cobalt thermal ALD on the Co(0001) surface by alternating Co(CO)₃(NO) and CH₃CH(CH₃)OH pulses, doses: 10 Pa for 2 s then 100 Pa for 10 s, with 5 s purges
functional: a mean-field microkinetic model on optB88-vdW//rev-vdW-DF2 (worse than guessing on published processes)
remark: this model missed its lab check; the model has no sink for the precursor's carbon, so any that stays limits growth; unlimited, CVD-like growth from an endless supply of gas, with solid CoN (which is unstable to its elements at 300 °C, and so stands for an impure film) favoured
net Co growth per cycle (200 °C): 0.30 atoms/nm²